Simulation summary

| Formula | Space group | Case | Functional | Cell volume per atom [A^3/atom] |
|---|---|---|---|---|
| Al5P4Sb | R3m, #160 | +1% biaxial strain in the (0001) plane | GFN1-xTB (tight binding) | 22.4 |
| Ti2VSi2 | P4/mbm, #127 | -1% uniaxial strain along [110] | MACE-MPA-0 (machine-learned potential) | 14.6 |